First-principles data

Mg2SrP2O8 in P-3 by MACE-MPA-0 (machine-learned potential) → energy of formation -2.89 eV per atom